First-principles data

AuCu3-type uranium trialuminide by optB86b-vdW → spin magnetic moment μ_S on the uranium atom 2.04 Bohr magnetons